crystal  symmetry  system  functional  remark  result
cubic elemental silicon  Fd3̄m  (111) cleavage with N replacing Si atoms at the fracture plane, 1.95 N per nm² or 1 per 4 primitive cells of the plane, neutral cell, cut between atomic planes 2.36 Å apart  r²SCAN  on a k-mesh that may miss the band edges  calculated band gap at large rigid separation 0.16 eV
monoclinic gallia  C2/m  β-gallia-type structure, axes b < c < a, β = 104°, in shear on (100) along [001], other stresses relaxed  HSE06 on r2SCAN geometries  on a coarse k-mesh that may miss the band edges  E_g at σ_max(r2SCAN) 3.35 eV